Computed values

Task: estimate the LDA result for Pb2Bi2S5 (P-3m1) (P-3m1-type order, 0% pairs of dissimilar atoms).
Answer: density of states within about 0.4 eV of the Fermi energy 0.433 states/eV per atom

Task: estimate the BLYP result for Ni3PdPt4Pb4 (I4mm) ((100)-plane biaxial strain: +3%).
Answer: density of states within about 0.4 eV of the Fermi energy 0.813 states/eV per atom

Q: What does GGA-PBEsol give for Mg2Sc2Pd3Pt9 (Cm) (Cm-type order, 33% pairs of dissimilar atoms)?
A: The density of states within about 0.4 eV of the Fermi energy is 0.750 states/eV per atom and the energy relative to the ordered I4/mmm structure is 4.808 meV atom⁻¹.

Task: estimate the r²SCAN result for Fe2CoMn3 (P2/m) (-1.5% biaxial strain in the (010) plane) (remark: doubtful).
Answer: density of states within about 0.4 eV of the Fermi energy 1.076 states/eV per atom and highest spin moment of any atom 2.438 Bohr magnetons

Task: estimate the r²SCAN result for Mg2Pt9Ir (P4/mmm).
Answer: density of states within about 0.4 eV of the Fermi energy 0.829 states/eV per atom, spin polarization near the Fermi level 0.04 %, VRH shear modulus G 91.63 GPa, Hill-averaged Young's modulus 242.7 GPa, elastic stiffness coefficient c11 322.6 GPa and elastic stiffness coefficient c12 188.1 GPa

Task: estimate the r²SCAN result for Pd5AuAgIn5 (Cm) ((100) in-plane biaxial strain of +1%, no out-of-plane cell relaxation).
Answer: density of states within about 0.4 eV of the Fermi energy 0.375 states/eV per atom, total energy per atom referenced to zero strain 2.999 meV atom⁻¹ and average in-plane stress (tensile positive) 2.261 GPa

Task: estimate the HSE06 result for Pd3Te8 (R-3) (+2.4% uniaxial strain along [0001]).
Answer: density of states within about 0.4 eV of the Fermi energy 0.428 states/eV per atom

Task: estimate the GGA-PBEsol result for V2GaS4 (I41/amd) (under uniaxial strain of +2% in the [110] direction).
Answer: density of states within about 0.4 eV of the Fermi energy 0.633 states/eV per atom, highest spin moment of any atom 1.811 Bohr magnetons, total energy per atom referenced to zero strain 1.847 meV atom⁻¹ and axial stress under uniaxial loading (tensile positive) 1.552 GPa

Task: estimate the WC result for Ru2PO5 (I41/amd).
Answer: density of states within about 0.4 eV of the Fermi energy 0.200 states/eV per atom

Q: What does r²SCAN give for Ag4TeSe2 (P1) (under uniaxial strain of +1% in the [100] direction)?
A: The density of states within about 0.4 eV of the Fermi energy is 0.105 states/eV per atom.

Task: estimate the GGA-PBEsol result for Ti3ZrBi2P2 (P-3m1) (P3m1 order with 4% unlike pairs) (remark: doubtful: a label or description may not fit the structure that was computed).
Answer: density of states within about 0.4 eV of the Fermi energy 0.514 states/eV per atom and ΔE relative to the P3m1 ordered structure (27% unlike pairs) 2.873 meV atom⁻¹

Q: What does PBEsol+SOC give for IrMn (P4/mmm) ((001)-plane biaxial strain: +0.5%)?
A: The density of states within about 0.4 eV of the Fermi energy is 0.990 states/eV per atom, the highest spin moment of any atom is 2.097 Bohr magnetons and the largest magnitude of the atomic orbital moment μL is 0.065 Bohr magnetons.

Q: What does LDA give for HfW3Se5Te3 (P3m1)?
A: The density of states within about 0.4 eV of the Fermi energy is 0.442 states/eV per atom.

Task: estimate the GGA-PBEsol result for AlTeS (P21/c) (on the lattice of InTeS).
Answer: density of states within about 0.4 eV of the Fermi energy 0.209 states/eV per atom

Task: estimate the LDA result for InNaO (Pmmm) (at 2.5 GPa).
Answer: density of states within about 0.4 eV of the Fermi energy 0.229 states/eV per atom

Q: What does r²SCAN give for HfTa2Mn3 (I4/mmm) (I4/mmm-type order, 56% pairs of dissimilar atoms) (remark: doubtful: the cells may be in different spin or electronic states, so their differences needn't come from the stated change)?
A: The density of states within about 0.4 eV of the Fermi energy is 0.593 states/eV per atom.

Task: estimate the HSE06 result for Sn2Si4C5Ge (Pmm2).
Answer: density of states within about 0.4 eV of the Fermi energy 0.041 states/eV per atom

Task: estimate the LDA result for Ti6C2O (P42/mnm).
Answer: density of states within about 0.4 eV of the Fermi energy 0.597 states/eV per atom

Q: What does SCAN give for CoNiAgAl3 (I4/mmm) (I4/mmm-type order, 100% pairs of dissimilar atoms)?
A: The density of states within about 0.4 eV of the Fermi energy is 0.499 states/eV per atom.

Q: What does GGA-PBEsol give for Ti3Ni4 (R-3)?
A: The density of states within about 0.4 eV of the Fermi energy is 0.895 states/eV per atom.

Q: What does GGA-PBEsol give for NiPtAg4Cu10 (Pm) (under uniaxial strain of -3% in the [001] direction)?
A: The density of states within about 0.4 eV of the Fermi energy is 0.399 states/eV per atom, the total energy per atom referenced to zero strain is 7.155 meV atom⁻¹ and the axial stress under uniaxial loading (tensile positive) is -5.918 GPa.

Task: estimate the HSE06 result for SrPtPb (P213).
Answer: density of states within about 0.4 eV of the Fermi energy 0.371 states/eV per atom

Q: What does GFN1-xTB (tight binding) give for Nb2Mo3Se10 (Cm) ((001)-plane biaxial strain: -2.4%) (remark: doubtful: it relaxed to a cell whose proportions differ from the given one's by over 8%)?
A: The density of states within about 0.4 eV of the Fermi energy is 0.599 states/eV per atom, the total energy per atom referenced to zero strain is 9.054 meV atom⁻¹ and the average in-plane stress (tensile positive) is -3.605 GPa.

Q: What does OFR2 give for Hf2NiCu3AlGa (P3m1) ((0001)-plane biaxial strain: +1.5%)?
A: The density of states within about 0.4 eV of the Fermi energy is 0.416 states/eV per atom.

Q: What does LDA give for Ba5YO6 (C2/m)?
A: The density of states within about 0.4 eV of the Fermi energy is 0.178 states/eV per atom.

Task: estimate the optB88-vdW result for Sr4Ir4Ga2SiGe (I4mm).
Answer: density of states within about 0.4 eV of the Fermi energy 0.475 states/eV per atom

Task: estimate the LAK result for LiVTe2 (P-6m2).
Answer: density of states within about 0.4 eV of the Fermi energy 0.557 states/eV per atom

Q: What does HSE06 give for Nb2CoAl4 (Cm) (AFM, alternating (110) planes)?
A: The density of states within about 0.4 eV of the Fermi energy is 0.214 states/eV per atom and the highest spin moment of any atom is 1.863 Bohr magnetons.

Task: estimate the SCAN result for TiPdGe (Pnma).
Answer: density of states within about 0.4 eV of the Fermi energy 0.412 states/eV per atom

Task: estimate the GGA-PBEsol result for Pt4ZnO8 (R-3m).
Answer: density of states within about 0.4 eV of the Fermi energy 0.443 states/eV per atom

Q: What does AM05 give for YSiGe (P-6m2) (P-6m2-type order, 100% pairs of dissimilar atoms)?
A: The density of states within about 0.4 eV of the Fermi energy is 0.538 states/eV per atom.

Task: estimate the r²SCAN result for Ir3Co (Imm2) (up-up-down magnetic order).
Answer: density of states within about 0.4 eV of the Fermi energy 0.956 states/eV per atom, spin polarization near the Fermi level -7.86 % and highest spin moment of any atom 2.187 Bohr magnetons